Calculations on the neutral point defect $\mathrm{V_{Ta}}$ (next to 4 Mo and 10 Ta) in Ta$_3$Mo in P4/nmm, #129 (32-site supercell) with r²SCAN yield a N(E) within ~0.4 eV of E$_F$ of 1.072 states/eV per atom.
With r2SCAN+SOC, we obtain for the point defect $\mathrm{Zr_{Nb}}$ in NbRu$_2$Ni in P4/mmm, #123 (sublattice concentration 1/8) a N(E) within ~0.4 eV of E$_F$ of 0.800 states/eV per atom.
With PBEsol, we obtain for neutral V_Au in Ti4AuInN2 in P-6m2, No. 187 (supercell size: 32 atoms) a N(E) within ~0.4 eV of E$_F$ of 0.590 states/eV per atom.
With r2SCAN+SOC, we obtain for the neutral point defect $\mathrm{H_{i}}$ in Hf$_3$ZrRu$_4$ in Pmmm, #47 (32-site supercell) a N(E) within ~0.4 eV of E$_F$ of 0.320 states/eV per atom.
Calculations on the point defect $\mathrm{Fe_{Ir}}$ in Cs$_2$IrClBr$_5$ in I4mm, #107 (sublattice concentration 1/4) with PBEsol yield a N(E) within ~0.4 eV of E$_F$ of 0.650 states/eV per atom, a spin polarization P close to the Fermi level of -37.04 %, a M$_{tot}$ per cell of 4.967 μB and a maximum local spin moment of 2.025 μB.
With optB88-vdW, we obtain for Hf$_3$TiAl$_8$ in R3m, #160 a N(E) within ~0.4 eV of E$_F$ of 0.410 states/eV per atom.
Calculations on the point defect $\mathrm{Ga_{Ti}}$ (12-fold site) in Ti$_5$Te$_4$ in I4/m, #87 (sublattice concentration 1/15) with PBEsol yield a N(E) within ~0.4 eV of E$_F$ of 0.765 states/eV per atom.
Calculations on the neutral point defect $\mathrm{V_{Ag}}$ in AgCu$_2$ in I4/mmm, #139 (27-site supercell) with HSE06 yield a N(E) within ~0.4 eV of E$_F$ of 0.229 states/eV per atom.
With HSE06, we obtain for Sc substituting for Mo (next to 4 S and 2 Se) in Mo3ReS4Se4 in Imm2 (1 in 6) (remark: doubtful: the average over energy may be far from the value at the Fermi level itself, and can even change the other way) a N(E) within ~0.4 eV of E$_F$ of 0.146 states/eV per atom.
Calculations on the point defect $\mathrm{Sn_{Ga}}$ (site 3 of 3) in Ca$_2$Cu$_3$ZnGa$_4$ in P$\bar{4}$m2, #115 (sublattice concentration 1/16) with PBEsol yield a N(E) within ~0.4 eV of E$_F$ of 0.409 states/eV per atom.
With HSE06, we obtain for the point defect $\mathrm{Pd_{Ni}}$ (11-fold site) in Ni$_2$Sn in P6$_3$/mmc, #194 (sublattice concentration 1/24) a N(E) within ~0.4 eV of E$_F$ of 0.397 states/eV per atom.
Calculations on V$_2$CuGa in P2$_1$/m, #11 with HSE12s (remark: doubtful) yield a N(E) within ~0.4 eV of E$_F$ of 0.384 states/eV per atom.